{"formula": "Co2Fe3Sn(PO4)6", "sg": "P1", "xc": "r2SCAN+U", "electric field gradient Vzz at Sn [×10²¹ V/m²]": 1.57, "EFG asymmetry parameter η at the Sn site": 0.67}
{"formula": "TiMnB3", "sg": "Cmcm", "xc": "r2SCAN", "remark": "metallic, and in good metals electrons carry most of the heat", "bulk/shear modulus ratio": 1.04, "longitudinal speed of sound [km s⁻¹]": 10.2, "vt [km s⁻¹]": 6.62, "average speed of sound [km s⁻¹]": 7.26, "TD [K]": 1059, "minimum phonon thermal conductivity [W m⁻¹ K⁻¹]": 3.1}
{"formula": "C16H16CdO10S", "sg": "C2", "xc": "r2SCAN+rVV10", "energy above the ground-state hull [meV atom⁻¹]": 216, "cohesive energy [eV atom⁻¹]": 4.90, "density [g/cm³]": 2.03}
{"formula": "Ti4InC2S", "sg": "P-6m2", "xc": "r2SCAN", "σ_abs/V for a small spherical nanoparticle in water at λ = 400–700 nm [μm²/μm³]": 15, "σ_abs/V for a small spherical nanoparticle in water at λ = 700–1350 nm [μm²/μm³]": 5.6}
{"formula": "manganese zirconium tantalum oxide (MnZr2TaO8)", "sg": "C2/m", "xc": "r2SCAN+U shifted to the HSE06 gap", "refractive index at 589 nm in a direction 24° from the a axis": 2.09, "refractive index n along [010] at λ = 589 nm": 2.20, "refractive index (589 nm, 27° from c)": 2.34}
{"formula": "Na2PdIn2O6", "sg": "C2/m", "xc": "r2SCAN + spin-orbit coupling", "VB spin splitting [meV]": 0.00, "α (VB spin splitting) [eV Å]": 0.00, "spin-splitting energy ΔE (CB) [meV]": 0.00, "linear spin-splitting coefficient of the conduction band [eV Å]": 0.00}
{"formula": "CeHCl2", "sg": "P63/mmc", "xc": "r2SCAN+rVV10", "ΔE to next VB (same spin) [eV]": 0.00}
{"formula": "MgMnP2O7", "sg": "P-1", "xc": "HSE06", "largest absolute integrated magnetization in any Mn atomic sphere [Bohr magnetons]": 4.24}
{"formula": "bismuth titanium vanadium oxide (Bi6TiV2O16)", "sg": "C2", "xc": "r2SCAN", "inverse volume compressibility [GPa]": 56.8}
{"formula": "rubidium silver uranium selenide (Rb2Ag2USe4)", "sg": "C2/m", "xc": "r2SCAN+rVV10", "U 5f-band center vs. VBM (occupied states) [eV]": -0.81, "electron occupation of the 4p subshell per selenium atom": 4.8, "Se 4p-band center vs. VBM (occupied states) [eV]": -2.70}
{"formula": "C13H18ClNO2S", "sg": "P-1", "xc": "r2SCAN + spin-orbit coupling", "VB spin splitting [meV]": 0.00, "α (VB spin splitting) [eV Å]": 0.00, "spin-splitting energy ΔE (CB) [meV]": 0.00, "linear spin-splitting coefficient of the conduction band [eV Å]": 0.00}
{"formula": "Ca-Au compound Ca3Au", "sg": "Pnma", "xc": "r2SCAN", "calculated E_gap [eV]": 0.0}
{"formula": "scandium rhodium iridium boride (Sc2Rh4Ir2B)", "sg": "I4/mmm", "xc": "r2SCAN", "ΔHf [eV atom⁻¹]": -0.8}
{"formula": "niobium vanadium oxide (NbVO4)", "sg": "P2_1/c", "xc": "r2SCAN+U", "site-resolved magnetic moment (Nb) [Bohr magnetons]": 0.04, "site-resolved magnetic moment (V) [Bohr magnetons]": 1.50}
{"formula": "rubidium tungsten chloride (Rb3W2Cl9)", "sg": "P6_3/mmc", "xc": "r2SCAN+U+rVV10", "elastic tensor component C11 [GPa]": 36.3, "elastic tensor component C12 [GPa]": 13.0, "elastic tensor component C13 [GPa]": 9.3, "elastic tensor component C33 [GPa]": 30.0, "elastic tensor component C44 [GPa]": 5.1}
{"formula": "PIO4", "sg": "C2/c", "xc": "HSE06", "calculated E_gap [eV]": 4.0}